DFT results

We ran r2SCAN meta-GGA on AgScO2 in P63/mmc and found that its hole mass in the heaviest direction is 3.53 mₑ, its holes' distance to the next band at their edge is 0.29 eV, its electrons' least distance to the next band, among the states near their edge is 1.22 eV, its holes' least distance to the next band, among the states near their edge is 0.00 eV, its distance from the electrons' edge to the other spin's is 0.00 eV and its distance from the holes' edge to the other spin's is 0.00 eV.
When Zr2RhIrBi2 in P-4m2, no. 115 is calculated with r²SCAN+rVV10, the hole mass in the heaviest direction is 0.56 mₑ, the holes' distance to the next band at their edge is 0.00 eV, the electrons' least distance to the next band, among the states near their edge is 0.23 eV, the holes' least distance to the next band, among the states near their edge is 0.00 eV and the mean mass of the heavier carrier is 0.56 mₑ.
When CoSBr in Pmmn, no. 59 is calculated with r²SCAN+rVV10, the hole mass in the heaviest direction is 7.20 mₑ, the holes' distance to the next band at their edge is 0.39 eV, the electrons' least distance to the next band, among the states near their edge is 0.00 eV, the holes' least distance to the next band, among the states near their edge is 0.21 eV and the mean electron mass within the layers is 0.49 mₑ.
We ran r²SCAN+rVV10 on NaScIn2Cl6 in Fm-3m, no. 225 and found that its hole mass in the heaviest direction is 1.00 mₑ, its holes' distance to the next band at their edge is 0.47 eV, its electrons' least distance to the next band, among the states near their edge is 0.00 eV, its holes' least distance to the next band, among the states near their edge is 0.22 eV, its distance from the electrons' edge to the other spin's is 0.00 eV and its distance from the holes' edge to the other spin's is 0.00 eV.
When LaAgO2 in R-3m, no. 166 is calculated with r2SCAN meta-GGA, the hole mass in the heaviest direction is 1.91 mₑ, the holes' distance to the next band at their edge is 0.05 eV, the electrons' least distance to the next band, among the states near their edge is 2.68 eV and the holes' least distance to the next band, among the states near their edge is 0.00 eV.
We ran r²SCAN+rVV10 on AlSbSe3 in Cmc21, no. 36 and found that its hole mass in the heaviest direction is 6.49 mₑ, its holes' distance to the next band at their edge is 0.34 eV, its electrons' least distance to the next band, among the states near their edge is 0.19 eV, its holes' least distance to the next band, among the states near their edge is 0.18 eV, its distance from the electrons' edge to the other spin's is 0.00 eV and its distance from the holes' edge to the other spin's is 0.00 eV.
When CaInTeI2 in P-3m1 is calculated with r²SCAN+rVV10, the hole mass in the heaviest direction is 8.09 mₑ, the holes' distance to the next band at their edge is 0.76 eV, the electrons' least distance to the next band, among the states near their edge is 0.84 eV, the holes' least distance to the next band, among the states near their edge is 0.72 eV and the mean electron mass within the layers is 0.17 mₑ.
When SiTeSe in Cc, no. 9 is calculated with r²SCAN+rVV10, the hole mass in the heaviest direction is 3.78 mₑ, the holes' distance to the next band at their edge is 0.92 eV, the electrons' least distance to the next band, among the states near their edge is 0.00 eV and the holes' least distance to the next band, among the states near their edge is 0.63 eV.
When InSiHS in Pmn21, no. 31 is calculated with r²SCAN+rVV10 (remark: or more), the hole mass in the heaviest direction is 50 mₑ.
We ran r2SCAN meta-GGA on HgSi2O4 in F-43m, no. 216 and found that its hole mass in the heaviest direction is 2.41 mₑ, its least vertical distance from the holes' band to the next, near its edge is 2.99 eV and its electrons' least distance to the next band, among the states near their edge is 1.90 eV.
We ran r2SCAN meta-GGA on Cs3TlCl4 in R3m, no. 160 and found that its hole mass in the heaviest direction is 0.928 mₑ, its holes' distance to the next band at their edge is 1.30 eV, its mean mass of the heavier carrier is 1.25 mₑ and its ratio of the heavier carrier's mean mass to the lighter one's is 1.35.
When Li4CuCl5 in Cmmm is calculated with r²SCAN+rVV10 (remark: or more), the hole mass in the heaviest direction is 50 mₑ.
We ran r2SCAN meta-GGA on AgHg2AsO4 in Pbam, no. 55 and found that its hole mass in the heaviest direction is 1.78 mₑ, its holes' distance to the next band at their edge is 0.78 eV, its electrons' least distance to the next band, among the states near their edge is 1.73 eV, its holes' least distance to the next band, among the states near their edge is 0.40 eV, its distance from the electrons' edge to the other spin's is 0.00 eV and its distance from the holes' edge to the other spin's is 0.00 eV.
We ran r2SCAN meta-GGA on K2NiF4-type barium orthostannate and found that its hole mass in the heaviest direction is 2.66 mₑ, its holes' distance to the next band at their edge is 0.73 eV, its electrons' least distance to the next band, among the states near their edge is 1.11 eV, its holes' least distance to the next band, among the states near their edge is 0.15 eV, its distance from the electrons' edge to the other spin's is 0.00 eV and its distance from the holes' edge to the other spin's is 0.00 eV.
When Tl2CuTaSe4 in Fddd, no. 70 is calculated with DFT (PBE), the hole mass in the heaviest direction is 3.64 mₑ, the density-of-states mass of the holes is 2.15 mₑ, the holes' distance to the next band at their edge is 0.52 eV and the holes' least distance to the next band, among the states near their edge is 0.26 eV.
We ran r²SCAN+rVV10 on alpha-tin monosulfide in Pnma, no. 62 and found that its hole mass in the heaviest direction is 3.65 mₑ, its holes' distance to the next band at their edge is 0.21 eV, its electrons' least distance to the next band, among the states near their edge is 0.72 eV, its holes' least distance to the next band, among the states near their edge is 0.00 eV, its electron mass in the lightest direction within the layers is 0.18 mₑ and its ratio of the heaviest to the lightest electron mass within the layers is 1.3. In the lab, it shows a hole mass of 0.95 m_e (orthorhombic, density-of-states).